Computed values

Calculations on Ti$_{2}$H in Pn-3m, No. 224 with r2SCAN yield a mass density of 4.26 g/cm^3, an atomisation energy per atom of 4.14 eV per atom and a density of states at the Fermi level of 0.723 per eV per atom.